| crystal | case | method | remark | result |
|---|---|---|---|---|
| vacancy-compensated Gd-doped Pca2₁ Hf₀.₅Zr₀.₅O₂, Gd on 6.25% of cation sites and vacancies on 1.56% of O sites | (001) film, biaxial strain ε = 0%, one quasi-random cation arrangement in a Hf₁₅Zr₁₅Gd₂O₆₃ cell | r²SCAN+rVV10 | not checked against measurements | mean strain-clamped static permittivity, electronic plus ionic 23.1; static dielectric constant normal to the film at fixed strain 24.9; average ion-clamped dielectric constant ε_∞ 4.84; static dielectric constant along the long a axis at fixed strain 20.0; ε_22^S (static) 24.3; polar-axis (c) static dielectric constant, strain-clamped 24.9 |
| tetragonal ZrO₂ in P42/nmc with Al at 12.5% and Ti at 6.25% of the cation sites and O vacancies at 3.12% of the O sites for charge neutrality | fully relaxed, single Zr₂₆Al₄Ti₂O₆₂ SQS | DFT-HSE06 | the same calculation in r2SCAN+rVV10 missed its lab check; the tetragonal cell is distorted, and is tetragonal only on average | mean strain-clamped static permittivity, electronic plus ionic 28.5; smallest principal static relative permittivity, strain-clamped 18.5; intermediate principal low-frequency dielectric constant at constant strain, ionic plus electronic 30.8; largest principal static relative permittivity ε^S 36.3 |
| polar Pca2₁ Hf₀.₅Zr₀.₅O₂ with cation-site Nb and anion-site N fractions of 12.5% and 6.25% respectively | fully relaxed, single Hf₁₄Zr₁₄Nb₄O₆₀N₄ SQS | DFT-HSE06 | - | mean strain-clamped static permittivity, electronic plus ionic 25.5; static dielectric constant along the long a axis at fixed strain 21.3; ε_22^S (static) 27.3; polar-axis (c) static dielectric constant, strain-clamped 28.0 |
| ZrO₂:Al,W (12.5 and 6.25 cat%, respectively) in the monoclinic P21/c phase | fully relaxed, single Zr₂₆Al₄W₂O₆₄ SQS | DFT-PBEsol | - | mean strain-clamped static permittivity, electronic plus ionic 21.5; smallest principal static relative permittivity, strain-clamped 16.9; intermediate principal low-frequency dielectric constant at constant strain, ionic plus electronic 21.5; largest principal static relative permittivity ε^S 26.2 |
| vacancy-compensated Ba-doped Pca2₁ ZrO₂, Ba on 3.12% of cation sites and vacancies on 1.56% of O sites | (001) film, biaxial strain ε = -1%, one quasi-random cation arrangement in a Zr₃₁BaO₆₃ cell | DFT-PBEsol | not checked against measurements | mean strain-clamped static permittivity, electronic plus ionic 25.6; static dielectric constant normal to the film at fixed strain 27.9; average ion-clamped dielectric constant ε_∞ 5.49; static dielectric constant along the long a axis at fixed strain 22.3; ε_22^S (static) 26.7; polar-axis (c) static dielectric constant, strain-clamped 27.9 |
| tetragonal-phase Hf₀.₅Zr₀.₅O₂ with space group P42/nmc | epitaxially strained to the (101) plane of the polar phase at +3% biaxial strain, in its own lowest-energy orientation, single Hf₁₆Zr₁₆O₆₄ SQS | DFT (LDA) | the same calculation in r2SCAN+rVV10 missed its lab check; the tetragonal cell is distorted, and is tetragonal only on average | mean strain-clamped static permittivity, electronic plus ionic 28.8; static permittivity normal to the film at fixed strain, with its fourfold axis at about 45° to the film's normal 24.6; smallest principal static relative permittivity, strain-clamped 20.3; intermediate principal low-frequency dielectric constant at constant strain, ionic plus electronic 31.0; largest principal static relative permittivity ε^S 35.0 |
| perovskite SrTiO3 with 4 Ba for Sr in 8 formula units | one quasi-random cell, (001) film clamped to the lattice of SrMoO3, space group Cc, pseudocubic axes a ≤ b, single domain at 0 K and fixed strain | r²SCAN+rVV10 with PBEsol's Born charges and ε∞ | this method missed its lab check; functionals disagree over twofold along one direction; for one orientation of the dopants; the cell is polar, so this may be a frozen ferroelectric's response; omits the quantum motion that keeps real SrTiO3 non-polar | mean static dielectric constant ε_0 129; static relative permittivity along the film normal 218; ε_a(0) 83.8; total (electronic + ionic) dielectric constant along b 83.8; static relative permittivity along the c axis 218 |
| tetragonal (P42/nmc) HfO2 with Si on 6.25% of the cation sites | clamped to the polar phase's (111) plane at +2% biaxial strain, in its own lowest orientation, one quasi-random Hf30Si2O64 cell | DFT-PBEsol | the same calculation in r2SCAN+rVV10 missed its lab check; the tetragonal cell is distorted, and is tetragonal only on average | mean strain-clamped static permittivity, electronic plus ionic 28.5; static permittivity normal to the film at fixed strain, with its fourfold axis at about 55° to the film's normal 27.9; smallest principal static relative permittivity, strain-clamped 21.8; intermediate principal low-frequency dielectric constant at constant strain, ionic plus electronic 30.4; largest principal static relative permittivity ε^S 33.3 |
| polar orthorhombic (Pca21) Hf0.5Zr0.5O2 with Mg on 9.38% of the cation sites and compensating vacancies on 4.69% of the O sites | stress-free, one quasi-random Zr15Hf14Mg3O61 cell | DFT-HSE06 | - | mean strain-clamped static permittivity, electronic plus ionic 24.6; static dielectric constant along the long a axis at fixed strain 19.7; ε_22^S (static) 24.3; polar-axis (c) static dielectric constant, strain-clamped 29.8 |
| polar orthorhombic (Pca21) ZrO2 with Ga on 6.25% of the cation sites and compensating vacancies on 1.56% of the O sites | (001) film at -1% biaxial strain, one quasi-random Zr30Ga2O63 cell | r²SCAN+rVV10 | not checked against measurements | mean strain-clamped static permittivity, electronic plus ionic 27.3; static dielectric constant normal to the film at fixed strain 34.9; average ion-clamped dielectric constant ε_∞ 4.99; static dielectric constant along the long a axis at fixed strain 20.8; ε_22^S (static) 26.1; polar-axis (c) static dielectric constant, strain-clamped 34.9 |
| BaSnO₃ perovskite | film with 0% equibiaxial strain in the (110) plane, C2/m symmetry, axes a_pc ≤ b_pc, monodomain, cell fully clamped, 0 K | DFT (LDA) | not checked against measurements; its symmetry isn't settled | mean static dielectric constant ε_0 20.4; static relative permittivity along the film normal 20.4; ε_a(0) 20.3; total (electronic + ionic) dielectric constant along b 20.3; static relative permittivity along the c axis 20.5 |
| vacancy-compensated P42/nmc HfO₂ with 12.5 cation% Y and 3.12% of the O sites empty (dopants filling adjacent cation layers in sequence, layer normal along c of the polar phase) | Hf₂₈Y₄O₆₂ periodic cell, no epitaxial constraint, relaxed lattice | DFT-r2SCAN | the same calculation in r2SCAN+rVV10 missed its lab check; the tetragonal cell is distorted, and is tetragonal only on average | mean strain-clamped static permittivity, electronic plus ionic 29.3; smallest principal static relative permittivity, strain-clamped 23.5; intermediate principal low-frequency dielectric constant at constant strain, ionic plus electronic 31.8; largest principal static relative permittivity ε^S 32.5 |
| monoclinic (P21/c) HfO2 with Gd on 12.5% of the cation sites and compensating vacancies on 3.12% of the O sites | clamped to the polar phase's (111) plane at +2% biaxial strain, in its own lowest orientation, one quasi-random Hf28Gd4O62 cell | DFT (LDA) | not checked against measurements | mean strain-clamped static permittivity, electronic plus ionic 18.2; static permittivity normal to the film at fixed strain, with its long axis at about 55° to the film's normal, its twofold axis at about 55° to the film's normal and the normal within its obtuse angle 18.6; average ion-clamped dielectric constant ε_∞ 5.01; smallest principal static relative permittivity, strain-clamped 15.9; intermediate principal low-frequency dielectric constant at constant strain, ionic plus electronic 18.8; largest principal static relative permittivity ε^S 19.9 |
| monoclinic P21/c ZrO₂ with 6.25% Y substitution on the cation sublattice and, on the O sublattice, 1.56% charge-compensating plus 3.12% uncompensated vacancies | fully relaxed, single Zr₃₀Y₂O₆₁ SQS | r²SCAN+rVV10 | not checked against measurements | mean strain-clamped static permittivity, electronic plus ionic 19.5; average ion-clamped dielectric constant ε_∞ 5.21; smallest principal static relative permittivity, strain-clamped 16.3; intermediate principal low-frequency dielectric constant at constant strain, ionic plus electronic 20.2; largest principal static relative permittivity ε^S 22.0 |
| t-Hf₀.₅Zr₀.₅O₂:Y (P42/nmc) with 12.5% Y on the cation sublattice and 3.12% charge-compensating V_O on the O sublattice | epitaxially strained to the (111) plane of the polar phase at 0% biaxial strain, in its own lowest-energy orientation, single Hf₁₄Zr₁₄Y₄O₆₂ SQS | DFT-PBEsol | the same calculation in r2SCAN+rVV10 missed its lab check; the tetragonal cell is distorted, and is tetragonal only on average | mean strain-clamped static permittivity, electronic plus ionic 28.3; static permittivity normal to the film at fixed strain, with its fourfold axis at about 55° to the film's normal 27.6; smallest principal static relative permittivity, strain-clamped 27.1; intermediate principal low-frequency dielectric constant at constant strain, ionic plus electronic 28.2; largest principal static relative permittivity ε^S 29.7 |
| Ga+Ta co-substituted Hf₀.₅Zr₀.₅O₂ with the tetragonal P42/nmc structure (cation-site fractions: 12.5% Ga, 12.5% Ta) | fully relaxed, single Hf₁₂Zr₁₂Ga₄Ta₄O₆₄ SQS | DFT-HSE06 | the same calculation in r2SCAN+rVV10 missed its lab check; the tetragonal cell is distorted, and is tetragonal only on average; the cell is held, and may deform if free; linear only in small fields | mean strain-clamped static permittivity, electronic plus ionic 42.4; smallest principal static relative permittivity, strain-clamped 18.0; intermediate principal low-frequency dielectric constant at constant strain, ionic plus electronic 48.0; largest principal static relative permittivity ε^S 61.3 |